Simulation summary

Measurements on CuNb3O8 (P21/c) find a band gap of 1.3 eV (300 K). We ran DFT (PBEsol) on CuNb₃O₈ in P1, No. 1 and found that its calculated energy band gap is 0.74 eV.
We ran HSE06 hybrid DFT on NaCaSnCl₅ in Cm, No. 8 and found that its calculated energy band gap is 3.15 eV.
We ran HSE06 hybrid DFT on CaScTaNbO₃N₃ in R3, No. 146 and found that its calculated energy band gap is 3.60 eV.
We ran r2SCAN+U on CrThAsO₆ in P3̄1c, No. 163 and found that its calculated energy band gap is 3.39 eV.
When In₃GaN₄ in Pmn2₁, No. 31 is calculated with r2SCAN+rVV10, the calculated energy band gap is 0.44 eV.
We ran HSE06 hybrid DFT on Ca4Tm9H4O8F15 in P21/m (remark: 4f levels left out) and found that its calculated energy band gap is 4.97 eV.
Experiment gives FeTe2 (Pnnm) a band gap of 0.92 eV (marcasite, polycrystal, thermal gap, from data above 600 K). When marcasite FeTe2 in Pnnm is calculated with HSE06 hybrid DFT, the calculated energy band gap is 1.09 eV.
When AgAsS in Pnma is calculated with HSE06 hybrid DFT, the calculated energy band gap is 0.61 eV.
We ran HSE06 hybrid DFT on Pb₃WO₆ in R3, No. 146 and found that its calculated energy band gap is 3.35 eV.
When SrTa2O6 (orthorhombic, Pnma) is measured, the band gap is 4.4 eV. When SrTa2O6 in P-31m is calculated with r2SCAN meta-GGA, the calculated energy band gap is 4.96 eV.
When CuHg₂AlS₄ in I4̄, No. 82 is calculated with HSE06 hybrid DFT, the calculated energy band gap is 1.34 eV.
We ran HSE06 hybrid DFT on Rb₂CuZnSiAs₃ in Pm, No. 6 and found that its calculated energy band gap is 0.98 eV.
When LiTi3N4 in C2/m is calculated with r2SCAN meta-GGA, the calculated energy band gap is 0.00 eV.
We ran HSE06 hybrid DFT on YTaRu₃OsSn₂ in Pmm2, No. 25 and found that its calculated energy band gap is 0.43 eV.
We ran HSE06 hybrid DFT on Ba₃GaN₃ in P6₃/m, No. 176 and found that its calculated energy band gap is 1.18 eV.
When ScNb3O6 in P63/mcm is calculated with HSE06 hybrid DFT, the calculated energy band gap is 1.66 eV.
When Sn₁₇Ge₂ in P1, No. 1 is calculated with HSE06 hybrid DFT, the calculated energy band gap is 0.00 eV.
We ran r2SCAN+U on Hg₃NiO₅ in C2/c, No. 15 and found that its calculated energy band gap is 0.60 eV.
We ran HSE06 hybrid DFT on TiSi₃₉C₄₀ in Pmm2, No. 25 and found that its calculated energy band gap is 2.20 eV.
When AlIrSe₃ in R3m, No. 160 is calculated with r2SCAN+rVV10, the calculated energy band gap is 1.08 eV.
We ran HSEsol on Ge2Si in P43212 and found that its calculated energy band gap is 1.42 eV.
In experiments on Si3N4 (amorphous), the band gap is 5.0 eV (approximate value). We ran HSE06 hybrid DFT on Si3N4 in P63/m and found that its calculated energy band gap is 5.54 eV.
We ran HSE06 hybrid DFT on YTiRuO₆ in P1, No. 1 and found that its calculated energy band gap is 2.42 eV.
We ran TASK on chalcopyrite NaPN₂ and found that its calculated energy band gap is 5.99 eV.